Computed values

crystal	space group	system	functional	remark	energy of substitution [eV]
CuGaCl2I2	P1, triclinic	Te_Cl (site 1 of 2), 1 in 12	PET-OMat-S (machine-learned potential)	-	2.10
Cs2WSBr5	I4mm, tetragonal	As_S, 1 in 4	TM	doubtful: it includes the strain energy of another functional's geometry	1.62
CoCuIn2	P4/mmm, tetragonal	Zn_Cu, 1 in 8	MACE-MPA-0 (machine-learned potential)	-	0.40
alpha-Ta2C	P-3m1	Zn substituting for Ta, 1 in 18	r2SCAN	-	3.07
CuAl7	P4/mmm, tetragonal	Co_Cu, 1 in 4	PET-OMat-S (machine-learned potential)	-	-0.62
Mn2CoAl	F-43m	Zn substituting for Mn (next to 4 Co and 4 Mn), 1 in 16	r2SCAN+rVV10	-	0.07
Ta3W4Cr	P4/mmm, tetragonal	Mo_Cr, 1 in 4	PBEsol	-	-0.43
Cs2K2ZnSb2	R-3m, rhombohedral	Ge_Sb, 1 in 8	HSE06	-	1.98
Mg3YCu8	Cm, monoclinic	Ni_Cu (site 1 of 4), 1 in 24	HSE06	doubtful: it includes the strain energy of another functional's geometry	-0.16
La3Pt2CuIn3	P31m, trigonal	Sr_La, 1 in 9	SevenNet-l3i5 (machine-learned potential)	-	0.63
orthorhombic FeSi2	-	Ni_Si (site 2 of 2), 1 in 16	MACE-MPA-0 (machine-learned potential)	-	0.74
Ta4V2Si5	C2/c, monoclinic	Sb_Si (next to 3 Si, 5 Ta and 2 V), 1 in 20	BEEF-vdW	doubtful: it includes the strain energy of another functional's geometry	2.39
rutile GeO2	P42/mnm	P substituting for Ge, 1 in 16	r2SCAN	-	1.91
Sc3GaO6	R-3, rhombohedral	Cd_Sc, 1 in 12	HSE06	-	9.04
TaPd	P4/nmm, tetragonal	Li_Pd, 1 in 16	rev-vdW-DF2	doubtful: it includes the strain energy of another functional's geometry	1.36
Ta2NbMoSe8	P-6m2, hexagonal	Sb_Nb, 1 in 4	MACE-MPA-0 (machine-learned potential)	doubtful: it includes the strain energy of another functional's geometry	3.51
Cu2CdGeSe3Te	Cm, monoclinic	S_Te, 1 in 4	r2SCAN	-	-0.58
Ti2PtNiSi2	R3m, rhombohedral	Nb_Ti (10-fold site), 1 in 8	PBEsol	-	1.23
ordered Hf0.5Zr0.5Ir3	P4/mmm, tetragonal	Zr-site vanadium, 1 in 4	OFR2	doubtful: it includes the strain energy of another functional's geometry	1.09
CrMnAl	I4mm	Nb substituting for Cr, 1 in 9	r2SCAN	-	0.35
La2PoH4	R-3m, rhombohedral	Sb_Po, 1 in 4	r2SCAN	-	1.50
Ba3FeN3	P6_3/m, hexagonal	B_N, 1 in 12	MACE-MPA-0 (machine-learned potential)	-	2.97
Y6SbP2S3	P-1, triclinic	Cl_S (site 2 of 2), 1 in 9	PET-OMAD-S (machine-learned potential)	-	1.13
Hf4NiGe4	C2/m, monoclinic	W_Hf (14-fold site), 1 in 12	HSE06	doubtful: it includes the strain energy of another functional's geometry	2.40